Calculated properties

r²SCAN run on Ti2RhSi2 (P4/mbm) finished: average atomic basin volume of titanium from Bader analysis = 10.4 Å^3, average atomic basin volume of rhodium from Bader analysis = 20.7 Å^3, average atomic basin volume of silicon from Bader analysis = 15.6 Å^3
r²SCAN run on triclinic lithium cadmium tungsten oxide (Li2CdW2O8) (P-1) finished: average atomic basin volume of lithium from Bader analysis = 3.1 Å^3, average atomic basin volume of cadmium from Bader analysis = 13.7 Å^3, average atomic basin volume of tungsten from Bader analysis = 9.1 Å^3, average atomic basin volume of oxygen from Bader analysis = 13.6 Å^3
r²SCAN run on hexagonal Nb-Ni-Zn compound NbNiZn (P6_3/mmc) finished: average atomic basin volume of niobium from Bader analysis = 14.2 Å^3, average atomic basin volume of nickel from Bader analysis = 13.8 Å^3, average atomic basin volume of zinc from Bader analysis = 13.1 Å^3
r²SCAN run on Ca4Au5Ga3 (Cm) finished: average atomic basin volume of calcium from Bader analysis = 13.9 Å^3, average atomic basin volume of gold from Bader analysis = 28.8 Å^3, average atomic basin volume of gallium from Bader analysis = 20.1 Å^3
r²SCAN run on trigonal ordered HfNi2Ga0.5Al0.5 (P-3m1) finished: average atomic basin volume of hafnium from Bader analysis = 13.4 Å^3, average atomic basin volume of nickel from Bader analysis = 16.2 Å^3, average atomic basin volume of gallium from Bader analysis = 14.2 Å^3, average atomic basin volume of aluminum from Bader analysis = 7.4 Å^3
r²SCAN run on hexagonal Cs-Ba-Hg compound CsBaHg4 (P6/mmm) finished: average atomic basin volume of cesium from Bader analysis = 43.3 Å^3, average atomic basin volume of barium from Bader analysis = 28.3 Å^3, average atomic basin volume of mercury from Bader analysis = 37.0 Å^3
r²SCAN run on monoclinic Na3Al(PO4)2 (C2/m) finished: average atomic basin volume of sodium from Bader analysis = 8.1 Å^3, average atomic basin volume of aluminum from Bader analysis = 3.2 Å^3, average atomic basin volume of phosphorus from Bader analysis = 2.7 Å^3, average atomic basin volume of oxygen from Bader analysis = 14.7 Å^3
r²SCAN run on monoclinic Ba4Ru3PoO12 (C2/m) finished: average atomic basin volume of barium from Bader analysis = 22.9 Å^3, average atomic basin volume of ruthenium from Bader analysis = 10.5 Å^3, average atomic basin volume of polonium from Bader analysis = 14.3 Å^3, average atomic basin volume of oxygen from Bader analysis = 13.0 Å^3
r2SCAN+U run on monoclinic Sr2La6Cu7FeO20 (Pm) finished: average atomic basin volume of strontium from Bader analysis = 15.9 Å^3, average atomic basin volume of lanthanum from Bader analysis = 17.4 Å^3, average atomic basin volume of copper from Bader analysis = 10.0 Å^3, average atomic basin volume of iron from Bader analysis = 6.9 Å^3, average atomic basin volume of oxygen from Bader analysis = 11.9 Å^3
r²SCAN run on orthorhombic scandium cobalt silicide (ScCoSi) (Pnma) finished: average atomic basin volume of scandium from Bader analysis = 10.5 Å^3, average atomic basin volume of cobalt from Bader analysis = 15.3 Å^3, average atomic basin volume of silicon from Bader analysis = 17.7 Å^3
r²SCAN run on YFe2Si3 (Cmcm) finished: average atomic basin volume of yttrium from Bader analysis = 15.3 Å^3, average atomic basin volume of iron from Bader analysis = 12.5 Å^3, average atomic basin volume of silicon from Bader analysis = 15.5 Å^3
r2SCAN+U run on orthorhombic manganese scandium oxide (Mn2ScO5) (Pbam) finished: average atomic basin volume of manganese from Bader analysis = 7.4 Å^3, average atomic basin volume of scandium from Bader analysis = 8.8 Å^3, average atomic basin volume of oxygen from Bader analysis = 11.6 Å^3
r2SCAN+rVV10 run on tetragonal Sr8P5F (I-4) finished: average atomic basin volume of strontium from Bader analysis = 20.5 Å^3, average atomic basin volume of phosphorus from Bader analysis = 39.7 Å^3, average atomic basin volume of fluorine from Bader analysis = 21.8 Å^3
r2SCAN+U run on tetragonal AlVSbO6 (P4_2nm) finished: average atomic basin volume of aluminum from Bader analysis = 3.2 Å^3, average atomic basin volume of vanadium from Bader analysis = 6.8 Å^3, average atomic basin volume of antimony from Bader analysis = 8.8 Å^3, average atomic basin volume of oxygen from Bader analysis = 11.9 Å^3
r2SCAN+rVV10 run on cubic francium thorium iodide (Fr2ThI6) (Fm-3m) finished: average atomic basin volume of francium from Bader analysis = 47.0 Å^3, average atomic basin volume of thorium from Bader analysis = 22.5 Å^3, average atomic basin volume of iodine from Bader analysis = 52.4 Å^3
r2SCAN+rVV10 run on monoclinic lanthanum aluminum telluride (La6AlTe5) (C2/m) finished: average atomic basin volume of lanthanum from Bader analysis = 25.3 Å^3, average atomic basin volume of aluminum from Bader analysis = 39.5 Å^3, average atomic basin volume of tellurium from Bader analysis = 43.0 Å^3
r²SCAN run on tetragonal Sr-Zn-In compound Sr4ZnIn3 (P4/mmm) finished: average atomic basin volume of strontium from Bader analysis = 22.0 Å^3, average atomic basin volume of zinc from Bader analysis = 38.2 Å^3, average atomic basin volume of indium from Bader analysis = 44.6 Å^3
r2SCAN+rVV10 run on orthorhombic indium gallium sulfide (InGa4S7) (Pmn2_1) finished: average atomic basin volume of indium from Bader analysis = 28.9 Å^3, average atomic basin volume of gallium from Bader analysis = 12.3 Å^3, average atomic basin volume of sulfur from Bader analysis = 28.9 Å^3
r2SCAN+rVV10 run on orthorhombic cesium silver neptunium selenide (CsAgNpSe3) (Cmcm) finished: average atomic basin volume of cesium from Bader analysis = 36.9 Å^3, average atomic basin volume of silver from Bader analysis = 20.6 Å^3, average atomic basin volume of neptunium from Bader analysis = 20.2 Å^3, average atomic basin volume of selenium from Bader analysis = 33.8 Å^3
r²SCAN run on tetragonal Co-Ni-Rh compound CoNi2Rh (I-4m2) finished: average atomic basin volume of cobalt from Bader analysis = 10.3 Å^3, average atomic basin volume of nickel from Bader analysis = 10.7 Å^3, average atomic basin volume of rhodium from Bader analysis = 14.8 Å^3
r²SCAN run on orthorhombic La-Ag-In compound La2Ag3In5 (Cmc2_1) finished: average atomic basin volume of lanthanum from Bader analysis = 24.1 Å^3, average atomic basin volume of silver from Bader analysis = 23.6 Å^3, average atomic basin volume of indium from Bader analysis = 25.0 Å^3
r²SCAN run on ScMo2Fe9 (R-3m) finished: average atomic basin volume of scandium from Bader analysis = 10.7 Å^3, average atomic basin volume of molybdenum from Bader analysis = 16.3 Å^3, average atomic basin volume of iron from Bader analysis = 12.8 Å^3
r²SCAN run on cubic lithium thallium zinc fluoride (Li3TlZn4F12) (Im-3) finished: average atomic basin volume of lithium from Bader analysis = 3.4 Å^3, average atomic basin volume of thallium from Bader analysis = 20.8 Å^3, average atomic basin volume of zinc from Bader analysis = 8.5 Å^3, average atomic basin volume of fluorine from Bader analysis = 13.2 Å^3
r2SCAN+rVV10 run on rhombohedral rubidium scandium tin selenide (Rb3Sc3SnSe8) (R-3m) finished: average atomic basin volume of rubidium from Bader analysis = 28.1 Å^3, average atomic basin volume of scandium from Bader analysis = 10.8 Å^3, average atomic basin volume of tin from Bader analysis = 17.1 Å^3, average atomic basin volume of selenium from Bader analysis = 35.8 Å^3